Computed values

At the r2SCAN level, a (100) film of PdNb (about 9 Å thick (on the ordered crystal's own axes), with V for the outermost Nb) shows a net moment of 0.66 μB/atom.
According to r2SCAN, Cr2RhRuP4 in Pm, No. 6 (remark: not the ground state; doubtful: it relaxed to a cell whose proportions differ from the given one's by over 8%) has a net moment of 0.56 μB/atom.
According to MVS, a (001) film of CrCaO3 (about 8 Å thick, with Se for the outermost O) has a net moment of 0.53 μB/atom.
According to HISS, the (100) surface of YFePdSi2 in I-4m2 (11.8 Å film) has a net moment of 0.49 μB/atom.
According to HSE03, the MnBaP (100) surface in P4/nmm, No. 129 (7.5 Å film) has a net moment of 0.93 μB/atom.
According to LDA, L12 GaFe3 has a net moment of 1.69 μB/atom.
According to HSE06, a (0001) film of Co3Fe2 (about 8 Å thick ({111} on the underlying cubic axes)) has a net moment of 2.39 μB/atom.
At the PBEsol level, Al4OsFe in Pmc21, No. 26 shows a net moment of 0.03 μB/atom.